First-principles data

At the r2SCAN meta-GGA level, Zr₆CuZn (Pm-3, cubic) shows a local magnetic moment on Zr of 0.05 Bohr magnetons.

According to r2SCAN+rVV10 shifted to the HSE06 gap, Rb₄CeTb₃S₈ (R-3m, rhombohedral) has a refractive index at 589 nm (E ⊥ c) of 2.08 and a nc(589 nm) of 1.99.

According to r2SCAN+U, Na₂FeTeO₆ (R3, rhombohedral) has an electron DOS mass mde of 2.8 m₀, an effective density of states for electrons at T = 300 K of 1.2e+20 cm⁻³, a ΔE to next CB (same spin) of 3.69 eV, an energy separation to the opposite-spin conduction band minimum of 1.27 eV, a hole mass of 5.8 m₀ and a m*_DOS,h of 6.4 m₀.

At the r2SCAN+U level, Sr₃Ca₅Mn₃Fe₅O₂₄ (P1, triclinic) shows a saturation magnetic polarisation Js of 0.78 T and a spin polarization P at the Fermi energy of 100 %.

At the r2SCAN meta-GGA level, SrZnCr2O8 (R-3) shows an absolute value of the nuclear quadrupole coupling constant of zinc of 1.80 MHz, a maximum zinc nuclear quadrupole resonance (NQR) frequency of 0.540 MHz, an EFG tensor eigenvalue Vzz for Cr of 2.72 ×10²¹ V/m², a ηQ(Cr) of 0.00, an absolute value of the nuclear quadrupole coupling constant of chromium of 9.86 MHz and a maximum chromium nuclear quadrupole resonance (NQR) frequency of 4.93 MHz.

At the r2SCAN+U level, Zn₂NpO₂(PO₄)₂ (C2/m, monoclinic) shows a magnetic moment per atom of 0.1 Bohr magnetons per atom.

At the r2SCAN+U shifted to the HSE06 gap level, MnSn₂F₁₁ (C2, monoclinic) shows a direct optical absorption onset E_onset at 1 μm⁻¹ of 3.07 eV, a theoretical optical absorption onset relative to Eg of 0.16 eV, a direct optical absorption onset E_onset at 10 μm⁻¹ of 6.55 eV, a direct absorption coefficient at 589 nm of 0.00 per μm and a limiting efficiency of a 0.5-micrometre-thick solar cell based on the direct absorption spectrum of 3.5 %.

According to r2SCAN meta-GGA, YZrCo₂ (P4/mmm, tetragonal) has a magnetic moment per atom of 0.0 Bohr magnetons per atom.

According to r2SCAN+rVV10, GaUI₆ (C2/m, monoclinic) has a minimum uranium–iodine bond distance d_min of 2.94 Å and a minimum gallium–iodine bond distance d_min of 3.00 Å.

According to HSE06 hybrid DFT, C11H9N5S (P-1) has a theoretical lowest direct bandgap of 2.54 eV and a theoretical band-gap energy (incl. SOC) of 2.54 eV.

According to r2SCAN meta-GGA, RhP (Pnma, orthorhombic) has an average Bader volume of Rh of 14.1 Å³ and an average Bader volume of P of 13.8 Å³.

At the r2SCAN+rVV10 level, Hg₂InBi₅ (Cm, monoclinic) shows a free-carrier plasma frequency of 3.84 eV, an RMS Fermi velocity of 6.69 ×10⁵ m/s, a product of resistivity and mean free path of 23.9 ×10⁻¹⁶ Ω m², a min. plasma freq. of 3.42 eV, a largest principal value of ωp of 4.43 eV and a ρλ product along the best axis of 20.0 ×10⁻¹⁶ Ω m².